Simulation summary

tetragonal As2Fe2Rb in I4/mmm; DFT-PBEsol; density of states N(E) averaged over approximately EF ± 0.4 eV 0.779 states/eV per atom; spin polarization near EF -55.46 %; maximum site-projected spin moment 0.836 Bohr magnetons
NbWS2Se2 in Pm, P substituting for S (site 1 of 4), 12.5% P; r2SCAN+D3(BJ); density of states N(E) averaged over approximately EF ± 0.4 eV 0.476 states/eV per atom